According to r2SCAN meta-GGA, orthorhombic YSnGe (Cmcm) has an E_f of -0.68 eV atom⁻¹.
At the r²SCAN+rVV10 level, orthorhombic SrIrAs (Pnma) shows an E_f of -0.75 eV atom⁻¹.
At the r²SCAN+rVV10 level, tetragonal Li₂HgIn₂ (I4/mmm) shows an E_f of -0.28 eV atom⁻¹.
According to r²SCAN+rVV10, hexagonal NaMg₃N (P6₃/mmc) has an E_f of -0.17 eV atom⁻¹.
According to r2SCAN meta-GGA, tetragonal K₂ZrPd₂ (P4/nmm) has an E_f of -0.25 eV atom⁻¹.
According to r2SCAN meta-GGA, Hf6TcH (I-4m2) has an E_f of -0.18 eV atom⁻¹.
At the r²SCAN+rVV10 level, K4AgBr5 (I4/m) shows an E_f of -1.64 eV atom⁻¹.
At the r²SCAN+D3 level, (HF)3(NF3) (R-3) shows an E_f of -1.20 eV atom⁻¹.
At the r2SCAN meta-GGA level, Hf6CoBi2 (P-62m) shows an E_f of -0.27 eV atom⁻¹.
According to r²SCAN+rVV10, NbWO2Cl4 (Cm) has an E_f of -1.84 eV atom⁻¹.
At the DFT (PBEsol) level, B2 LaCd shows an E_f of -0.31 eV atom⁻¹.
According to optB86b-vdW, PbInAlSe3 (P3m1) has an E_f of -0.55 eV atom⁻¹.
At the r²SCAN+rVV10 level, monoclinic Na₂Cd₃SnAs₄ (Cm) shows an E_f of -0.34 eV atom⁻¹.
According to DFT (PBE), cubic BaPdAg (P2₁3) has an E_f of -0.33 eV atom⁻¹.
At the r2SCAN meta-GGA level, orthorhombic Ra₂CuCd (Pmmm) shows an E_f of -0.09 eV atom⁻¹.
In experiments on Ge3N4 (phase not stated), the formation enthalpy is -15.1 kcal/mol (298 K). According to r2SCAN meta-GGA, trigonal Ge₃N₄ (P31c) has an E_f of -0.16 eV atom⁻¹.